Simulation summary

r2SCAN gives monoclinic KOH (112̄) [P2₁/c] (H termination above O) an outward displacement of the outermost H atoms relative to the slab centre of 0.30 Å. r2SCAN predicts that trigonal SrGeWO₆ (0001) [P312] (a half-occupied layer of Sr termination above 3 O) has an outward displacement of the outermost Sr atoms relative to the slab centre of -0.51 Å. r2SCAN gives orthorhombic In₄Pt₄Ba₃ (011) [Immm] (Ba termination above In and Pt) an outward displacement of the outermost Ba atoms relative to the slab centre of 0.05 Å. r2SCAN gives tetragonal AgHf₂ (101) [I4/mmm] (a half-occupied layer of Ag termination above Hf) an outward displacement of the outermost Ag atoms relative to the slab centre of -0.06 Å. r²SCAN+U predicts that tetragonal Mn₂Ca₃O₆ (101) [I4/mmm] (MnO termination above O) has an outward displacement of the outermost Mn atoms relative to the slab centre of -0.09 Å and an outward displacement of the outermost O atoms relative to the slab centre of 0.08 Å. r²SCAN+rVV10 predicts that monoclinic C₂H₁₀F₁₀N₂Np₂ (110) [C2/c] (a half-occupied layer of F termination above F) has an outward displacement of the outermost F atoms relative to the slab centre of 1.08 Å. r2SCAN gives cubic AlMnAu₂ (100) [Fm3̄m] (a half-occupied layer of MnAl termination above 2 Au) an outward displacement of the outermost Mn atoms relative to the slab centre of -0.42 Å and an outward displacement of the outermost Al atoms relative to the slab centre of -0.28 Å. r2SCAN predicts that C15 Laves phase Ir₂Ce (110) (a half-occupied layer of CeIr termination above Ir) has an outward displacement of the outermost Ce atoms relative to the slab centre of -0.17 Å and an outward displacement of the outermost Ir atoms relative to the slab centre of -0.40 Å.